Relaxed structures from a DFT study of interstitial Be at the 30° Shockley partial in Si (Fd-3m)

They can include metastable forms and reference structures, such as a clean host or a free molecule. Learned potentials proposed many of the starting structures, and made any amorphous part.

The defect in the dipole's cell (BeSi576), relaxed in r2SCAN:
577
Lattice="20.5541 -18.8822 0.9265 19.5229 18.8822 -0.7957 0 0 15.3992" pbc="T T T"
Si 11.99 9.033 -0.321
Si 27.569 9.821 -0.259
Si 16.499 5.894 -0.151
Si 25.385 6.669 -0.172
Si 25.363 9.018 -0.181
Si 14.227 9.822 -0.203
Si 14.252 12.194 -0.188
Si 16.55 3.537 -0.084
Si 23.229 3.53 -0.07
Si 23.174 5.883 -0.123
Si 18.725 6.671 -0.123
Si 18.705 9.028 -0.138
Si 20.93 9.808 -0.132
Si 20.938 12.165 -0.103
Si 23.158 12.95 -0.128
Si 16.497 12.961 -0.113
Si 23.192 15.306 -0.061
Si 21.02 2.742 -0.046
Si 16.554 15.321 -0.034
Si 18.798 16.111 -0.013
Si 12.38 -0.409 0.144
Si 18.916 -0.395 0.083
Si 14.551 0.392 0.07
Si 21.121 0.389 0.063
Si 25.756 -2.747 0.248
Si 12.421 -2.777 0.27
Si 28.06 -6.685 0.397
Si 10.287 -6.034 0.442
Si 10.283 -3.726 0.441
Si 30.271 -3.518 0.426
Si 30.289 -5.887 0.499
Si 8.048 -6.728 0.561
Si 5.877 -2.773 0.676
Si 32.506 -2.711 0.691
Si 5.953 -0.392 0.855
Si 3.789 0.411 0.948
Si 39.547 -0.404 1.081
Si 37.357 0.404 1.144
Si 4.065 2.766 1.17
Si 6.333 3.532 1.248
Si 6.377 5.897 1.322
Be 33.073 -0.319 1.537
Si 33.126 3.613 1.467
Si 33.136 5.951 1.493
Si 8.627 6.653 1.519
Si 28.706 6.71 1.614
Si 28.69 9.05 1.636
Si 10.878 9.849 1.577
Si 9.186 -0.623 1.722
Si 10.95 2.697 1.683
Si 30.934 2.825 1.663
Si 13.136 5.884 1.68
Si 26.509 5.892 1.741
Si 15.353 9.04 1.733
Si 13.174 3.52 1.763
Si 26.554 3.539 1.79
Si 19.843 5.884 1.811
Si 15.365 6.676 1.757
Si 22.061 6.665 1.802
Si 22.038 9.018 1.789
Si 17.587 9.816 1.783
Si 24.254 9.799 1.753
Si 24.254 12.148 1.779
Si 17.604 12.175 1.813
Si 19.835 12.957 1.831
Si 28.887 -0.372 1.941
Si 24.486 0.39 1.939
Si 17.68 2.748 1.863
Si 24.354 2.744 1.853
Si 19.898 3.529 1.868
Si 19.885 15.315 1.904
Si 22.111 16.109 1.888
Si 15.597 -0.397 2.044
Si 22.278 -0.398 1.978
Si 11.246 0.37 2.041
Si 17.802 0.395 2.005
Si 17.964 -16.108 2.11
Si 20.191 -15.315 2.089
Si 20.177 -3.532 2.114
Si 15.724 -2.751 2.131
Si 22.394 -2.751 2.118
Si 20.24 -12.958 2.159
Si 15.824 -12.154 2.216
Si 22.469 -12.176 2.173
Si 15.822 -9.806 2.237
Si 22.485 -9.816 2.201
Si 18.038 -9.023 2.199
Si 24.717 -9.039 2.246
Si 18.015 -6.67 2.184
Si 24.705 -6.676 2.223
Si 13.569 -5.904 2.248
Si 20.232 -5.887 2.172
Si 13.526 -3.551 2.197
Si 26.9 -3.526 2.215
Si 26.936 -5.89 2.298
Si 9.169 -2.883 2.333
Si 29.126 -2.707 2.292
Si 31.013 0.547 2.256
Si 29.2 -9.846 2.401
Si 11.388 -9.065 2.356
Si 11.375 -6.726 2.377
Si 31.445 -6.649 2.457
Si 6.942 -5.957 2.504
Si 33.676 -5.822 2.619
Si 6.96 -3.618 2.551
Si 33.723 -3.415 2.683
Si 7.257 0.367 2.703
Si 36.011 -2.729 2.817
Si 2.718 -0.404 2.867
Si 0.529 0.404 2.923
Si 36.292 -0.381 3.075
Si 34.147 0.484 3.234
Si 7.478 2.708 3.156
Si 34.224 2.831 3.364
Si 32.03 6.718 3.436
Si 9.749 3.437 3.539
Si 29.804 3.693 3.538
Si 9.754 5.829 3.478
Si 29.796 6.007 3.544
Si 11.992 9.038 3.529
Si 11.989 6.655 3.577
Si 14.221 9.849 3.631
Si 27.583 9.808 3.588
Si 14.235 12.233 3.641
Si 14.318 2.739 3.729
Si 27.661 2.763 3.716
Si 16.493 5.89 3.698
Si 23.184 5.883 3.724
Si 18.72 6.67 3.727
Si 25.396 6.672 3.673
Si 18.705 9.028 3.71
Si 25.369 9.023 3.667
Si 20.93 9.81 3.716
Si 20.943 12.168 3.744
Si 16.488 12.973 3.734
Si 23.167 12.952 3.719
Si 27.725 0.397 3.835
Si 21.029 2.744 3.801
Si 16.543 3.531 3.767
Si 23.238 3.528 3.776
Si 16.541 15.333 3.814
Si 23.214 15.31 3.784
Si 18.786 16.114 3.842
Si 18.957 -0.393 3.92
Si 25.544 -0.397 3.907
Si 21.163 0.391 3.898
Si 21.277 -16.111 4.007
Si 23.519 -15.319 4.029
Si 19.055 -2.747 4.029
Si 14.438 0.389 3.951
Si 16.907 -15.285 4.066
Si 23.576 -12.959 4.101
Si 16.929 -12.936 4.125
Si 19.146 -12.158 4.095
Si 19.149 -9.804 4.121
Si 21.372 -9.026 4.123
Si 21.35 -6.67 4.107
Si 16.902 -5.889 4.11
Si 23.575 -5.894 4.133
Si 16.848 -3.537 4.055
Si 23.524 -3.538 4.065
Si 12.414 -2.773 4.127
Si 25.745 -2.746 4.103
Si 12.226 -0.427 4.051
Si 25.819 -12.184 4.164
Si 25.843 -9.816 4.184
Si 14.713 -9.027 4.172
Si 14.692 -6.678 4.161
Si 28.091 -6.654 4.249
Si 12.508 -9.833 4.253
Si 28.084 -9.035 4.299
Si 10.244 -5.914 4.298
Si 30.33 -5.831 4.346
Si 10.224 -3.553 4.305
Si 30.347 -3.44 4.282
Si 8.046 -6.727 4.411
Si 5.918 -2.791 4.518
Si 32.629 -2.695 4.648
Si 6.133 -0.429 4.642
Si 3.926 0.393 4.752
Si 30.953 0.6 4.758
Si 39.508 -0.403 4.974
Si 37.323 0.408 5.048
Si 4.084 2.758 5.009
Si 33.007 -0.381 5.085
Si 6.347 3.522 5.081
Si 6.386 5.891 5.163
Si 33.13 3.64 5.293
Si 33.138 5.97 5.348
Si 30.936 2.862 5.381
Si 8.631 6.65 5.364
Si 10.874 9.849 5.426
Si 10.923 2.683 5.548
Si 13.127 5.874 5.532
Si 28.701 6.715 5.505
Si 28.689 9.053 5.507
Si 13.159 3.505 5.617
Si 26.546 3.544 5.64
Si 26.503 5.896 5.596
Si 15.357 6.677 5.601
Si 22.063 6.665 5.647
Si 15.348 9.046 5.569
Si 22.037 9.018 5.636
Si 17.586 9.814 5.629
Si 24.253 9.797 5.602
Si 24.249 12.146 5.632
Si 28.993 -0.357 5.706
Si 17.685 2.749 5.708
Si 24.348 2.745 5.71
Si 19.901 3.53 5.714
Si 19.845 5.885 5.657
Si 17.605 12.174 5.653
Si 19.838 12.956 5.676
Si 19.893 15.313 5.746
Si 22.122 16.109 5.728
Si 15.632 -0.398 5.848
Si 17.828 0.396 5.824
Si 24.453 0.392 5.827
Si 20.191 -15.311 5.95
Si 22.253 -0.399 5.853
Si 17.966 -16.105 5.976
Si 20.24 -12.954 6.013
Si 22.469 -12.169 6.027
Si 18.013 -6.668 6.039
Si 20.23 -5.886 6.025
Si 13.533 -3.554 6.045
Si 20.174 -3.532 5.967
Si 15.729 -2.752 5.972
Si 22.39 -2.751 5.971
Si 11.089 0.351 5.991
Si 15.829 -12.146 6.064
Si 15.824 -9.799 6.09
Si 22.488 -9.81 6.052
Si 18.039 -9.019 6.051
Si 24.721 -9.03 6.098
Si 24.714 -6.667 6.072
Si 13.575 -5.907 6.091
Si 26.948 -5.877 6.145
Si 26.917 -3.51 6.061
Si 29.153 -2.69 6.132
Si 29.201 -9.849 6.25
Si 11.388 -9.067 6.182
Si 11.378 -6.73 6.178
Si 31.444 -6.649 6.312
Si 9.143 -2.873 6.311
Si 6.936 -5.96 6.359
Si 6.942 -3.623 6.429
Si 33.688 -5.883 6.508
Si 33.732 -3.515 6.585
Si 35.995 -2.753 6.679
Si 2.786 -0.405 6.667
Si 0.597 0.402 6.737
Si 7.09 0.395 6.657
Si 9.142 -0.62 6.966
Si 36.164 -0.391 6.95
Si 7.448 2.725 7.026
Si 33.959 0.429 7.09
Si 34.163 2.791 7.193
Si 9.745 5.832 7.332
Si 32.027 6.728 7.292
Si 9.732 3.444 7.395
Si 29.851 3.551 7.381
Si 29.83 5.91 7.392
Si 11.983 6.653 7.427
Si 11.991 9.033 7.377
Si 27.569 9.82 7.438
Si 16.498 5.897 7.541
Si 25.385 6.67 7.525
Si 25.363 9.019 7.518
Si 14.23 9.817 7.49
Si 14.256 12.185 7.506
Si 27.846 0.42 7.638
Si 14.332 2.739 7.574
Si 27.662 2.767 7.561
Si 16.55 3.539 7.611
Si 23.228 3.531 7.627
Si 23.174 5.883 7.575
Si 18.725 6.672 7.575
Si 18.704 9.029 7.558
Si 20.93 9.808 7.566
Si 20.937 12.165 7.595
Si 23.157 12.949 7.571
Si 16.499 12.958 7.582
Si 23.192 15.305 7.639
Si 25.635 -0.393 7.732
Si 21.019 2.743 7.653
Si 16.559 15.317 7.659
Si 18.802 16.109 7.687
Si 12.38 -0.409 7.843
Si 18.915 -0.394 7.78
Si 14.552 0.392 7.769
Si 21.12 0.39 7.758
Si 21.295 -16.112 7.852
Si 16.865 -15.309 7.916
Si 23.534 -15.321 7.871
Si 23.583 -12.961 7.946
Si 19.134 -12.169 7.946
Si 16.839 -3.534 7.907
Si 23.53 -3.533 7.912
Si 19.046 -2.747 7.88
Si 25.757 -2.744 7.949
Si 16.911 -12.953 7.976
Si 25.825 -12.191 8.009
Si 19.146 -9.812 7.971
Si 25.845 -9.822 8.032
Si 14.707 -9.028 8.025
Si 21.37 -9.029 7.974
Si 14.681 -6.679 8.015
Si 21.353 -6.671 7.955
Si 16.891 -5.887 7.962
Si 23.58 -5.89 7.981
Si 12.422 -2.777 7.97
Si 12.492 -9.811 8.108
Si 28.083 -9.038 8.147
Si 28.086 -6.657 8.1
Si 10.288 -6.035 8.142
Si 10.283 -3.726 8.141
Si 30.326 -3.441 8.14
Si 30.321 -5.832 8.199
Si 8.048 -6.729 8.259
Si 5.877 -2.774 8.376
Si 32.596 -2.709 8.511
Si 5.954 -0.393 8.557
Si 3.79 0.41 8.652
Si 39.556 -0.406 8.779
Si 37.367 0.401 8.837
Si 4.066 2.765 8.871
Si 6.334 3.531 8.948
Si 32.828 -0.377 9.008
Si 6.377 5.895 9.022
Si 33.117 3.612 9.157
Si 33.135 5.951 9.195
Si 8.626 6.649 9.219
Si 28.701 6.717 9.316
Si 28.688 9.055 9.337
Si 10.874 9.841 9.275
Si 9.187 -0.624 9.422
Si 10.95 2.695 9.382
Si 30.906 2.882 9.35
Si 13.136 5.881 9.377
Si 26.505 5.897 9.44
Si 15.357 9.03 9.427
Si 13.174 3.518 9.461
Si 26.548 3.545 9.491
Si 19.842 5.885 9.51
Si 15.367 6.669 9.453
Si 22.061 6.665 9.501
Si 22.037 9.018 9.488
Si 17.589 9.811 9.481
Si 24.254 9.798 9.453
Si 24.253 12.147 9.478
Si 17.605 12.171 9.51
Si 19.835 12.954 9.53
Si 28.83 -0.371 9.645
Si 24.474 0.392 9.637
Si 24.35 2.746 9.553
Si 17.679 2.75 9.561
Si 19.898 3.53 9.568
Si 19.885 15.311 9.605
Si 22.111 16.107 9.589
Si 15.598 -0.396 9.743
Si 22.269 -0.398 9.676
Si 11.247 0.369 9.74
Si 17.803 0.397 9.703
Si 17.967 -16.112 9.811
Si 20.192 -15.317 9.79
Si 20.174 -3.533 9.813
Si 15.724 -2.75 9.831
Si 22.391 -2.751 9.815
Si 20.24 -12.96 9.859
Si 15.822 -12.154 9.917
Si 22.47 -12.176 9.873
Si 15.821 -9.805 9.938
Si 22.485 -9.817 9.901
Si 18.037 -9.023 9.899
Si 24.718 -9.038 9.945
Si 18.013 -6.67 9.884
Si 24.706 -6.676 9.922
Si 13.569 -5.903 9.949
Si 20.23 -5.887 9.871
Si 13.526 -3.55 9.897
Si 26.898 -3.524 9.915
Si 26.937 -5.888 9.997
Si 9.169 -2.884 10.032
Si 29.122 -2.7 9.995
Si 30.894 0.624 9.951
Si 29.199 -9.851 10.1
Si 11.387 -9.062 10.061
Si 11.374 -6.725 10.079
Si 31.447 -6.659 10.157
Si 6.943 -5.96 10.204
Si 33.696 -5.902 10.349
Si 6.961 -3.62 10.251
Si 33.74 -3.537 10.415
Si 7.258 0.365 10.404
Si 36.009 -2.773 10.517
Si 2.715 -0.406 10.569
Si 0.524 0.399 10.626
Si 36.292 -0.42 10.753
Si 34.13 0.38 10.854
Si 7.478 2.706 10.856
Si 34.199 2.761 11.031
Si 32.029 6.712 11.14
Si 9.748 3.433 11.238
Si 29.792 3.712 11.247
Si 9.752 5.824 11.177
Si 11.991 9.026 11.226
Si 29.788 6.021 11.251
Si 11.987 6.647 11.275
Si 14.23 9.808 11.339
Si 27.583 9.807 11.292
Si 14.318 2.739 11.429
Si 27.651 2.767 11.415
Si 16.493 5.89 11.399
Si 23.183 5.883 11.425
Si 18.721 6.669 11.427
Si 25.395 6.674 11.375
Si 18.705 9.027 11.41
Si 25.368 9.023 11.368
Si 20.93 9.809 11.417
Si 14.251 12.173 11.355
Si 20.944 12.166 11.444
Si 16.492 12.952 11.438
Si 23.167 12.951 11.42
Si 27.691 0.4 11.542
Si 21.028 2.745 11.502
Si 16.543 3.531 11.467
Si 23.238 3.529 11.478
Si 16.542 15.31 11.517
Si 23.214 15.309 11.484
Si 18.783 16.106 11.544
Si 18.956 -0.391 11.621
Si 25.52 -0.398 11.609
Si 21.162 0.391 11.6
Si 21.275 -16.115 11.707
Si 23.518 -15.322 11.729
Si 19.055 -2.746 11.728
Si 14.44 0.389 11.651
Si 16.882 -15.315 11.759
Si 16.917 -12.958 11.823
Si 23.574 -12.962 11.801
Si 19.136 -12.172 11.793
Si 19.143 -9.815 11.82
Si 21.366 -9.033 11.822
Si 21.345 -6.676 11.805
Si 16.901 -5.89 11.81
Si 23.57 -5.898 11.83
Si 16.847 -3.537 11.755
Si 23.516 -3.541 11.762
Si 12.414 -2.772 11.827
Si 25.733 -2.746 11.798
Si 12.227 -0.426 11.75
Si 25.816 -12.188 11.864
Si 25.84 -9.821 11.884
Si 14.712 -9.027 11.873
Si 14.691 -6.678 11.862
Si 28.086 -6.663 11.947
Si 12.509 -9.837 11.956
Si 28.08 -9.042 11.997
Si 10.243 -5.913 12
Si 30.324 -5.845 12.043
Si 10.224 -3.552 12.005
Si 30.33 -3.457 11.982
Si 8.046 -6.728 12.113
Si 5.918 -2.793 12.218
Si 32.616 -2.744 12.334
Si 6.132 -0.43 12.342
Si 30.93 0.604 12.391
Si 3.924 0.391 12.453
Si 39.486 -0.408 12.672
Si 37.29 0.394 12.743
Si 4.083 2.755 12.709
Si 32.973 -0.417 12.756
Si 6.346 3.519 12.781
Si 6.383 5.886 12.862
Si 33.133 3.596 12.982
Si 33.141 5.939 13.041
Si 30.93 2.851 13.076
Si 8.629 6.643 13.063
Si 10.87 9.834 13.123
Si 10.923 2.683 13.248
Si 13.126 5.872 13.233
Si 28.702 6.713 13.217
Si 28.69 9.052 13.213
Si 13.159 3.504 13.317
Si 26.548 3.545 13.344
Si 26.502 5.897 13.299
Si 15.359 6.668 13.308
Si 22.063 6.664 13.348
Si 15.352 9.033 13.283
Si 22.037 9.017 13.337
Si 17.587 9.81 13.333
Si 24.253 9.797 13.303
Si 24.249 12.145 13.333
Si 28.996 -0.361 13.39
Si 17.684 2.749 13.409
Si 24.35 2.745 13.413
Si 19.901 3.53 13.415
Si 19.845 5.885 13.358
Si 17.608 12.17 13.36
Si 19.839 12.954 13.378
Si 19.892 15.312 13.447
Si 22.121 16.108 13.428
Si 15.632 -0.398 13.549
Si 17.828 0.397 13.526
Si 24.449 0.391 13.536
Si 20.18 -15.32 13.647
Si 22.251 -0.399 13.557
Si 17.951 -16.119 13.671
Si 20.233 -12.962 13.712
Si 22.463 -12.175 13.726
Si 18.012 -6.672 13.738
Si 20.228 -5.889 13.725
Si 13.533 -3.554 13.745
Si 20.173 -3.534 13.667
Si 15.73 -2.752 13.673
Si 22.389 -2.753 13.671
Si 11.089 0.351 13.691
Si 15.824 -12.156 13.761
Si 15.821 -9.807 13.788
Si 22.482 -9.815 13.751
Si 18.036 -9.025 13.75
Si 24.715 -9.037 13.796
Si 24.706 -6.673 13.769
Si 13.575 -5.907 13.791
Si 26.938 -5.884 13.84
Si 26.901 -3.515 13.751
Si 29.134 -2.704 13.828
Si 29.196 -9.858 13.948
Si 11.388 -9.067 13.882
Si 11.378 -6.73 13.878
Si 31.434 -6.67 14.009
Si 9.143 -2.872 14.011
Si 6.936 -5.96 14.06
Si 6.943 -3.623 14.13
Si 33.687 -5.923 14.197
Si 33.72 -3.568 14.256
Si 35.98 -2.783 14.379
Si 2.777 -0.404 14.365
Si 0.583 0.399 14.434
Si 7.091 0.395 14.356
Si 9.142 -0.62 14.665
Si 36.154 -0.426 14.658
Si 7.448 2.725 14.726
Si 33.943 0.389 14.828
Si 34.149 2.763 14.903
Si 9.745 5.833 15.032
Si 32.032 6.715 14.984
Si 9.732 3.444 15.095
Si 29.868 3.521 15.095
Si 29.839 5.889 15.097
Si 11.983 6.653 15.128
Si 27.866 0.412 15.337
Si 14.331 2.739 15.275
Si 27.67 2.758 15.261
Si 31.667 -0.547 15.38
Si 25.647 -0.396 15.433
Si 21.288 -16.115 15.55
Si 16.854 -15.325 15.614
Si 23.528 -15.325 15.569
Si 23.577 -12.967 15.644
Si 19.128 -12.176 15.645
Si 16.839 -3.535 15.607
Si 23.529 -3.534 15.612
Si 19.047 -2.748 15.58
Si 16.904 -12.964 15.674
Si 25.819 -12.2 15.708
Si 19.142 -9.817 15.67
Si 25.834 -9.834 15.731
Si 14.707 -9.032 15.723
Si 21.367 -9.032 15.673
Si 14.681 -6.682 15.714
Si 21.352 -6.674 15.655
Si 16.891 -5.889 15.661
Si 23.578 -5.893 15.68
Si 12.493 -9.82 15.802
Si 28.069 -9.058 15.845
